crystal  space group  method  E_form [eV/atom]
ScZnGa  P-62m  PBEsol  -0.5
In5SnSb2AsTe  P1  BEEF-vdW  -0.1